DFT results

formula & space group & system & method & CBM effective mass [mₑ] \\
\hline
cubic LaAlO₃ & - & +2.4% biaxial strain in the (001) plane & GGA-PBEsol & 0.51 \\
ordered GaSe₀.₂₅S₀.₇₅ & P3m1 & +0.75% biaxial strain in the (0001) plane & PBE+D3(BJ) & 0.17 \\
Sn3N4 & P31c & - & r2SCAN meta-GGA & 0.12 \\
Na₂OsO₄ & P-62m & -3.6% biaxial strain in the (0001) plane & GLLB-SC & 8.13 \\